Simulation summary

| Formula | Case | Functional | Result |
|---|---|---|---|
| H-capped germanium (100)-(2×1) surface, one H on each atom of the dimers | reaction SnCl4 → SnCl3* + Cl*, lateral cell area: 1.28 nm² | r²SCAN+rVV10 | length of the new Sn-Ge bond in the product 2.61 Å; length of the new Cl-Ge bond in the product 2.20 Å |
| H-terminated Si(001)-(2×1) | reaction SnCl2(g) + H* → SnHCl2* (insertion in a surface bond) at a surface Ge atom next to Ge, periodic cell with a 2.36 nm² cross section | r²SCAN+rVV10 | length of the newly formed Sn–Ge bond in the product 2.60 Å; length of the newly formed Sn–H bond in the product 1.72 Å |